Within DFT-LDA, In4NAs3 in P3m1 (uniaxial strain ∥ [0001]: +2%) is found to have a theoretical band gap of 0.00 eV. AlInS3 in Pm-3m was studied in HSE06 hybrid DFT, where its theoretical band gap equals 0.00 eV.